| crystal | functional | remark | reaction energy from total electronic energies [eV] | Gibbs free energy change at 200 °C for gaseous reactants and products each at 1 bar [eV] | Gibbs free energy change at 300 °C for gaseous reactants and products each at 1 bar [eV] | Gibbs free energy change at 400 °C for gaseous reactants and products each at 1 bar [eV] |
|---|---|---|---|---|---|---|
| reaction Mo((CH3)3CN)2Cl2(g) + 8 O2(g) → Mo(s) + 8 CO(g) + N2(g) + 2 HCl(g) + 8 H2O(g) | optB88-vdW//rev-vdW-DF2 | this method missed its lab check, putting depositions too far uphill | -20.54 | -28.50 | -30.02 | -31.53 |
| reaction RuCp2(g) + 5 N2H4(g) → Ru(s) + 10 HCN(g) + 10 H2(g) | rev-vdW-DF2 | this method missed its lab check, putting depositions too far uphill | 10.66 | -1.78 | -3.78 | -5.82 |
| reaction IrCl(CO)3(g) + Al(CH3)3(g) + 1/2 H2(g) → Ir(s) + Al(CH3)2Cl(g) + 3 CO(g) + CH4(g) | r2SCAN+rVV10//rev-vdW-DF2 | this method missed its lab check, putting depositions too far uphill | 0.07 | -1.56 | -1.88 | -2.20 |
| reaction Rh(EtCp)(CO)2(g) → Rh(s) + 19/20 cyclo[C(CHCH3)CHCHCHCH](g) + 2 CO(g) + 7/20 CH4(g) | optB88-vdW//rev-vdW-DF2 | this method missed its lab check, putting depositions too far uphill | 2.02 | 0.21 | -0.13 | -0.47 |